the transition state of the gas-phase reaction CoCp(CO)2 + SiH(OSiH3)3 → CoH(CO)2 + Si(OSiH3)3(cyclo[CHCHCHCHCH]) (triplet path; second reactant: a molecular model of a hydride; surface modeled: silica) was studied in ωB97X-D3(BJ), where its summed atomic spin populations Σρ_spin of the reactant 1 fragment equals 1.94.

Within ωB97X-D3(BJ), the product adduct of the vapor-phase abstraction step CoCl<sub>2</sub> + SiCl<sub>3</sub> → CoCl + SiCl<sub>4</sub> (triplet multiplicity) is found to have a summed atomic spin populations Σρ_spin of the reactant 1 fragment of 2.03.

Within ωB97X-D3(BJ), the pre-reactive complex for gas-phase ligand exchange between RhF<sub>6</sub> and In(CH<sub>3</sub>)<sub>3</sub> to form Rh(CH<sub>3</sub>)F<sub>5</sub> and In(CH<sub>3</sub>)<sub>2</sub>F (multiplicity = 4) is found to have a summed atomic spin populations Σρ_spin of the reactant 1 fragment of 1.05.